According to DFT-PBEsol, an ordered alloy with In on 1 of 2 Ga sites in GaN in P63mc (wurtzite structure, neutral GaInN2 cell of symmetry P3m1, In fills whole (0001) planes, in shear on (10-10) along [-12-10], other stresses relaxed) has a τ_true at shear strain γ = 1.4% of 1.00 GPa, a τ_true at shear strain γ = 3.5% of 2.48 GPa, a τ_true at shear strain γ = 7% of 4.83 GPa, a τ_true at shear strain γ = 10.5% of 6.97 GPa, a τ_true at shear strain γ = 14% of 8.81 GPa and a τ_true at shear strain γ = 17.5% of 10.3 GPa. At the DFT (r2SCAN) level, an In atom (bonded to 5 O at 2.08 to 2.17 Å) in amorphous In-Ga mixed oxide with a molar In-to-Ga ratio of 1:1 (no defects, quench #4) (remark: such values missed their lab check, which had only other elements; a learned potential made the glass) shows a C_Q(¹¹⁵In) of 237 MHz and a quadrupolar asymmetry parameter ηQ of 0.65. At the ωB97M-V//PBE0-D3(BJ) level, the gas-phase reaction Si(iBu)4 → Si(iBu)3 + iBu shows a bond-breaking enthalpy at 298 K of 379.5 kJ mol⁻¹, a free energy change ΔG for the reaction at 298 K, 1 bar of 310 kJ mol⁻¹, a free energy change ΔG for the reaction at 500 K, 1 bar of 262 kJ mol⁻¹ and a free energy change ΔG for the reaction at 700 K, 1 bar of 214 kJ mol⁻¹. According to HSE06 on r2SCAN geometries, an In atom (bonded to 6 O; 2.71 Å from the defect) at interstitial H (charge -1; as a hydroxyl; nearest metals Ga at 2.2 Å, Zn at 2.4 Å, In at 2.7 Å, Ga at 2.8 Å and Zn at 2.9 Å) in low-density non-crystalline InGaZnO4 (mass density 5.53 g/cm³) (remark: such values missed their lab check, which had only other elements; a learned potential made the glass; metals trap two of the electrons, and in HSE06 such forms are almost never as stable as charge +1; includes a lasting rearrangement of the glass) has a C_Q(¹¹⁵In) of -216 MHz. According to rev-vdW-DF2, SiH3 on (CH3)3CN-precovered Mo(110) (2.9 (CH3)3CN/nm²) (lateral cell area: 1.75 nm²) (remark: an adsorbed state may be short-lived) has a q_ads (Bader) of -0.64 e, an adsorption-induced work function shift Δφ of 0.02 eV and a highest unscaled harmonic adsorbate frequency ω_max of 2074 cm⁻¹. According to r2SCAN+rVV10, BuSH adsorbed on bare α-MoO3(010) (molecular adsorption, coverage 0.77 nm⁻²) (remark: not checked against measurements; the gap nearly closes, so it's sensitive to the cell and method) has an electronic adsorption energy ΔE_ads, exothermic negative of -0.47 eV. According to HSE06 on r2SCAN geometries, a Zn atom (bonded to 5 O; to 4 O without the defect; 2.78 Å from the defect) at interstitial H (charge +1; as a hydroxyl; nearest metals In at 2.5 Å, In at 2.7 Å, In at 2.7 Å, Zn at 2.8 Å and Zn at 2.9 Å) in amorphous In-Zn mixed oxide with a molar In-to-Zn ratio of 1:1 (remark: such values missed their lab check; a learned potential made the glass; includes a lasting rearrangement of the glass) has a ⁶⁷Zn quadrupole coupling C_Q (eQV_zz/h) of 22.3 MHz. According to DFT (r2SCAN), a free-standing 0.98 nm thick (100) film of PtAl in P213 (8 atomic layers, both faces Al/Pt-terminated and cut 0.92 Å above the next Al/Pt layer, 300 K, current along the less conductive in-plane <100> axis) (remark: not checked against measurements) has a width-normalised ballistic conductance for a chemical potential shift of -0.2 eV of 4.78 G₀/nm, a width-normalised ballistic conductance for a chemical potential shift of -0.1 eV of 5.19 G₀/nm, a width-normalised ballistic conductance for a chemical potential shift of +0.1 eV of 5.36 G₀/nm and a width-normalised ballistic conductance for a chemical potential shift of +0.2 eV of 5.07 G₀/nm. According to HSE06 on r2SCAN geometries, In2O3 (Ia-3) with Cl on 2.08% of the O sites (9.5×10²⁰ cm⁻³) (periodic array of neutral dopants, at the undoped r2SCAN lattice, no spin-orbit coupling) (remark: this method missed its lab check) has a Fermi energy measured from the top of the valence band of 3.731 eV, an optical band gap widening of 1.157 eV, a m*_opt (electrons) of 0.371 mₑ and a bare free-carrier plasmon energy of 1.88 eV. According to rev-vdW-DF2, the Ir_Cu defect 2.1 Å below the Cu(111) surface (remark: this method missed its lab check on pure metals) has a substitution energy of Ir for Cu relative to bulk Ir and bulk Cu of 0.44 eV and an energy of segregation from the corresponding site 4.1 Å deep to this site (negative if favorable) of 0.21 eV. At the DFT (r2SCAN) level, a free-standing wire, 0.43 nm across and running along [110], of AsNb in No. 109 (4 atoms/cell, cell formula Nb2As2, 300 K, I ∥ wire axis) (remark: not checked against measurements; magnetic here, unlike the bulk, perhaps spuriously) shows a ballistic conductance G with a rigid -0.2 eV shift of the Fermi level of 1.48 G₀, a ballistic conductance G with a rigid -0.1 eV shift of the Fermi level of 1.50 G₀, a ballistic conductance G with a rigid +0.1 eV shift of the Fermi level of 1.51 G₀ and a ballistic conductance G with a rigid +0.2 eV shift of the Fermi level of 1.73 G₀. According to DFT (r2SCAN), In segregant at the coincidence interface between Cu(111) and β-Si3N4(0001) (ground-state solute site, one solute per 0.50 nm² of interface, lattice-matched at 9:1 surface cells with a 0° twist, Si3N4 strained by -0.3% and -0.3%) (remark: an idealized interface, with no sites tried inside the Si3N4) has a d_min(In-Cu) at the In solute of 2.55 Å, a d_min(In-N) at the In solute of 3.29 Å, a d_min(In-Si) at the In solute of 3.44 Å, a Bader charge of the In solute of 0.48 e, an atomic magnetic moment of the In solute, Hirshfeld partitioning of 0.00 μB and a Voronoi cell volume of the In solute of 14.9 Å^3. At the optB88-vdW//rev-vdW-DF2 level, Si(CH3)(OC(CH3)(CHC(CH3)(O))) on Ni(111) (remark: the same calculation in rev-vdW-DF2 missed its lab check) shows an E_f (vs. CH4(g), SiH4(g), H2O(g), H2(g)) of 2.63 eV. At the ωB97M-V//ωB97X-D3(BJ) level, the gas-phase dissociative electron attachment e⁻ + GeMe2(OMe) → GeMe(OMe)⁻ + CH3 (remark: not checked against measurements) shows a thermodynamic energy threshold E_thr at 0 K of 1.16 eV. At the ωB97X-D3(BJ) level, gaseous MnO(OH)2⁻ (quintet, anion of: dihydroxooxomanganese) shows a minimum Hirshfeld spin population on an OH ligand of 0.08 and a maximum spin population on an individual hydroxide ligand from Hirshfeld analysis of 0.10. At the DFT (r2SCAN) level, an O atom (bonded to 3 In and 1 Ga; 3.41 Å from the defect) at interstitial H (charge -1; as H on metal; nearest metals Ga at 1.5 Å, Ga at 2.5 Å, In at 2.6 Å, In at 3.0 Å and In at 3.1 Å) in amorphous In-Ga-Zn oxide (In:Ga:Zn = 2:2:1) (remark: not checked against measurements; a learned potential made the glass; usually not the lowest form at this charge; includes a lasting rearrangement of the glass; without the cell's charged background, about 0.2 eV higher per unit of positive charge; with the core hole its sign may differ) shows a ΔEB(O 1s, initial state) with respect to the pristine-film O average of -0.08 eV and an initial-state ΔBE(O 1s) vs. the same atom without the defect of -0.08 eV. At the DFT (r2SCAN) level, Ru segregant at the coincidence interface between Rh(111) and β-Si3N4(0001) (solute on the most compressed Rh site, one per 1.56 nm², 25:3 cell match, 30° rotation, Si3N4 strain 2% and 2%) (remark: not checked against measurements; an idealized interface, with no sites tried inside the Si3N4) shows a ΔE_seg (bulk Rh substitutional reference, negative = exothermic segregation) of 0.02 eV. At the r2SCAN ΔSCF level, a Si atom (bonded to 4 O at 1.59 to 1.67 Å; 5.4 Å into the amorphous SiO2 from the electrode's outer plane) in a stack of amorphous SiO2 between TaN(001) electrodes with 4.0 more O per nm² (remark: atoms' shifts narrowly missed their lab check; one small model of the interface; the shift's zero is unsure by a few tenths of an eV; the frozen core made Si's shifts 12% too large in test molecules) shows a Si 2p binding energy shift relative to the average in amorphous SiO2 at 3 to 5.5 Å from the metal of -0.20 eV. At the DD-PBE0 on HSE06 geometries level, a defect pair of an interstitial hydrogen atom and a phosphorus-on-silicon substitution (H_i–P_Si) in β-N4Si3 (charge -1, spin 1/2, about C1 symmetry, nucleus: Si with 4 N at 1.73 to 1.75 Å, 2.91 Å from the atom with the most spin) (remark: this charge is never the stable one) shows an atomic spin population (Voronoi partitioning) of 0.015 electrons. At the DFT (r2SCAN) level, interstitial O in monoclinic ZrO2 in P21/c (charge -2) (remark: such values missed their lab check, which had only other elements) shows an initial-state ΔEB(Zr 3d), defective minus perfect crystal, for a single atom 2.1 Å from the defect centre (lower signed value of 2 site types there) of -0.51 eV, an initial-state chemical shift of the zirconium 3d binding energy, referenced to the perfect lattice, for the atom with the higher value of 2 distinct kinds lying 2.1 Å from the centre of the defect of -0.22 eV, an initial-state Zr 3d BE shift vs. pristine bulk (one atom, 2.2 Å from defect center) of -0.40 eV, an initial-state Zr 3d BE shift vs. pristine bulk (one atom, 3.2 Å from defect center) of -0.30 eV, an initial-state ΔEB(Zr 3d), defective minus perfect crystal, for a single atom 3.3 Å from the defect centre (lower signed value of 2 site types there) of -0.34 eV and an initial-state chemical shift of the zirconium 3d binding energy, referenced to the perfect lattice, for the atom with the higher value of 2 distinct kinds lying 3.3 Å from the centre of the defect of -0.25 eV. At the hybrid DFT (HSE06) level, a gold-on-germanium substitution (Au_Ge) in ordered Ge0.25Si0.75 in No. 115 (ordered alloy) shows a nearest-neighbour Au–Si distance, charge state +1 of 2.43 Å, a displacement of Au from the lattice site in charge state +1 of 0.04 Å, a nearest-neighbour Au–Si distance, charge state 0 of 2.41 Å, a displacement of Au from the lattice site in charge state 0 of 0.02 Å, a nearest-neighbour Au–Si distance, charge state -1 of 2.38 Å and a displacement of Au from the lattice site in charge state -1 of 0.09 Å. According to r2SCAN+rVV10, the reaction O-H* + MoCl5 → O-MoCl4* + HCl at a full inhibitor layer of 1,2,4-triazole (bound by triazole + OH* → C2H2N3* + H2O; 2.7 per nm²) on amorphous Al2O3 with 7.2 OH per 100 Å² of surface (slab cell with a surface area of 1.11 nm²) (remark: one patch of a glass that a learned potential made; the slab has a lower form) has a H–Cl distance of the forming or breaking bond in the activated complex of 1.49 Å, a Mo–O distance of the forming or breaking bond in the activated complex of 1.89 Å, an O–H distance of the forming or breaking bond in the activated complex of 1.29 Å and a Mo–Cl distance of the forming or breaking bond in the activated complex of 2.69 Å. At the RPBE ΔSCF on r2SCAN+rVV10 geometries level, a Cl atom (bonded to Si, and to Ir of the surface; Cl-Si 2.18 Å, Cl-surface Ir 2.49 Å) of intact adsorbed SiHCl3 on bare Ir(111) (coverage 0.98 per nm²) (remark: not checked against measurements; partly dissociated, with a bond stretched by over 18%; at best metastable, as a reacted form is lower) shows a Cl 2p3/2 binding energy shift relative to Cl bonded to Si in gas-phase SiHCl3 (work function of the adsorbate-free surface added) of -2.19 eV. According to r2SCAN-D4/SMD//B3LYP-D4, the cleavage of the Hf–O bond of the hafnium silicate cluster model HfF3-OSi(OH)3 by OH⁻ in water (3 extra explicit H2O, [etchant] = 1 M, hydrolysis pathway) (remark: this method missed its lab check; rough, as its top isn't a saddle; the metal has fewer neighbors than in many solids, so may react far more easily than its film; the metal may hold too few waters; ωB97M-V's barriers on metals are below measured ones; forms with a further bridge, which can be much lower, were left out) has a maximum Gibbs energy rise from the reactants or any minimum to a later transition state at 25 °C of 50.6 kJ mol⁻¹ and a log10(k_Eyring/s⁻¹) per bond at 25 °C with 1 mol/L etchant of 3.9.